Simulation summary

Formula; Symmetry; Case; Method; Remark; Surface energy per unit area [J/m2]
Sc2PdSi2(100) surface; P4/mbm, no. 127; 9.5 Å film; HSE06; doubtful: it includes the strain energy of another functional's geometry; 1.71
Nb3IrPt2(101) surface; P4/mmm, no. 123; 10.9 Å film; HSE06; doubtful: it includes the strain energy of another functional's geometry; 2.95
Mn2TiS4; C2/m; (110) surface, 9.4 Å film; HSE06; doubtful: it includes the strain energy of another functional's geometry; 0.13
AgIn2SbTe2(010) surface; Cmc2_1, no. 36; 11.8 Å film; HSE06; -; 0.19
Co3Ni(111) surface; Pm-3m, no. 221; 8.0 Å film; MEAM (force field); -; 1.79
Ti2NiZn5(100) surface; I4/mmm, no. 139; 3.8 Å film; r2SCAN; -; 1.49
Co3Ag3Cu(11-20) surface; R3m, no. 160; 5.3 Å film; PET-OMat-S (machine-learned potential); -; 1.18
MAX-phase Ti2GaC(10-10) surface; -; 7.9 Å film; HSE06; doubtful: it includes the strain energy of another functional's geometry; 2.80
NiAu5In4(010) surface; C2/m, no. 12; 8.0 Å film; HSE06; doubtful: it includes the strain energy of another functional's geometry; 0.69
VHfNbC3; P3m1; (11-20) surface, 9.4 Å film; PBEsol; -; 3.47
VGeSb(100) surface; P4/nmm, no. 129; 3.6 Å film; PBEsol; -; 1.34
NiHfAs2; P4/nmm; (100) surface, 9.5 Å film; PBEsol; -; 1.45